First-principles data

Compound; Symmetry; Case; Method; Remark; Result
niobium metal (Nb); No. 229; -; PBEsol + non-self-consistent spin-orbit coupling on rescaled r2SCAN geometries; not checked against measurements; bulk ballistic conductance per area at 300 K (along [10-1]) 1.91 ×10¹⁵ S/m²
cobalt disilicide (CoSi2); No. 225; -; DFT-r2SCAN; not checked against measurements; bulk ballistic conductance per area at 300 K (along [110]) 0.799 ×10¹⁵ S/m²
Mo3Al intermetallic; No. 223; -; DFT-r2SCAN; not checked against measurements; bulk ballistic conductance per area at 300 K (along [010]) 0.575 ×10¹⁵ S/m²
gold (Au); No. 225; -; PBEsol + non-self-consistent spin-orbit coupling on rescaled r2SCAN geometries; not checked against measurements; bulk ballistic conductance per area at 300 K (along [110]) 0.917 ×10¹⁵ S/m²
titanium trialuminide (Al3Ti); No. 139; TiAl3 prototype, Pearson symbol tI8; RPBE on rescaled r2SCAN geometries; not checked against measurements; bulk ballistic conductance per area at 300 K (along [1-1-1]) 0.503 ×10¹⁵ S/m²
TaP; I41md; -; PBEsol on rescaled r2SCAN geometries; not checked against measurements; bulk ballistic conductance per area at 300 K (along [110]) 0.0543 ×10¹⁵ S/m²
dimolybdenum nitride (Mo2N); No. 141; -; DFT-r2SCAN; not checked against measurements; bulk ballistic conductance per area at 300 K (along [100]) 0.922 ×10¹⁵ S/m²
rhodium aluminide (RhAl); No. 221; -; PBEsol + non-self-consistent spin-orbit coupling on rescaled r2SCAN geometries; not checked against measurements; bulk ballistic conductance per area at 300 K (along [111]) 0.429 ×10¹⁵ S/m²
cobalt monoaluminide (CoAl); No. 221; -; r2SCAN on rescaled PBEsol geometries; not checked against measurements; bulk ballistic conductance per area at 300 K (along [011]) 0.379 ×10¹⁵ S/m²
ZrN; Fm-3m; -; PBEsol + non-self-consistent spin-orbit coupling on rescaled r2SCAN geometries; not checked against measurements; bulk ballistic conductance per area at 300 K (along [1-10]) 1.14 ×10¹⁵ S/m²
tantalum disilicide (TaSi2); No. 180; -; PBEsol on rescaled r2SCAN geometries; not checked against measurements; bulk ballistic conductance per area at 300 K (along [10-10]) 0.359 ×10¹⁵ S/m²
iridium (Ir); No. 225; -; DFT-r2SCAN; not checked against measurements; bulk ballistic conductance per area at 300 K (along [001]) 2.02 ×10¹⁵ S/m²
nickel disilicide (NiSi2); No. 225; -; PBEsol on rescaled r2SCAN geometries; not checked against measurements; bulk ballistic conductance per area at 300 K (along [011]) 0.584 ×10¹⁵ S/m²
Ta; Im-3m; -; RPBE on rescaled r2SCAN geometries; not checked against measurements; bulk ballistic conductance per area at 300 K (along [1-1-1]) 1.69 ×10¹⁵ S/m²
vanadium disilicide (VSi2); No. 180; -; DFT-r2SCAN; not checked against measurements; bulk ballistic conductance per area at 300 K (along [11-20]) 0.408 ×10¹⁵ S/m²
titanium monosilicide (TiSi); No. 62; -; RPBE on rescaled r2SCAN geometries; not checked against measurements; bulk ballistic conductance per area at 300 K (along [100]) 0.243 ×10¹⁵ S/m²
ruthenium silicide (Ru2Si); No. 62; -; PBEsol + non-self-consistent spin-orbit coupling on rescaled r2SCAN geometries; not checked against measurements; bulk ballistic conductance per area at 300 K (along [100]) 0.491 ×10¹⁵ S/m²
ruthenium monoaluminide (RuAl); No. 221; -; PBEsol + non-self-consistent spin-orbit coupling on rescaled r2SCAN geometries; not checked against measurements; bulk ballistic conductance per area at 300 K (along [011]) 1.34 ×10¹⁵ S/m²
aluminium (Al); No. 225; -; DFT-r2SCAN; not checked against measurements; bulk ballistic conductance per area at 300 K (along [10-1]) 1.37 ×10¹⁵ S/m²
cobalt metal (Co); No. 225; -; RPBE on rescaled PBEsol geometries; not checked against measurements; bulk ballistic conductance per area at 300 K (along [001]) 1.64 ×10¹⁵ S/m²
TaAs; I41md; -; RPBE on rescaled r2SCAN geometries; not checked against measurements; bulk ballistic conductance per area at 300 K (along [010]) 0.0405 ×10¹⁵ S/m²
titanium monoaluminide (TiAl); No. 123; orientations given relative to the four-atom cell axes; PBEsol on rescaled r2SCAN geometries; not checked against measurements; bulk ballistic conductance per area at 300 K (along [100]) 0.895 ×10¹⁵ S/m²
rhodium monosilicide (RhSi); No. 198; -; PBEsol + non-self-consistent spin-orbit coupling on rescaled r2SCAN geometries; not checked against measurements; bulk ballistic conductance per area at 300 K (along [110]) 0.0990 ×10¹⁵ S/m²
osmium (Os); No. 194; -; PBEsol + non-self-consistent spin-orbit coupling on rescaled r2SCAN geometries; not checked against measurements; bulk ballistic conductance per area at 300 K (along [11-20]) 1.13 ×10¹⁵ S/m²